First-principles data

1. Cs6Cu3MnTa2Se4S8 (Fddd, orthorhombic), (001) surface plane: r2SCAN surface formation energy 0.1 J m-2
2. LiTiTa3N5 (C2/m, monoclinic), isolated O solute atom: r2SCAN ΔH_sol(O on N site) -5.30 eV, N-site substitutional solution enthalpy of O at solute saturation -0.24 eV, volume change per O atom substituting for N -0.8 Å3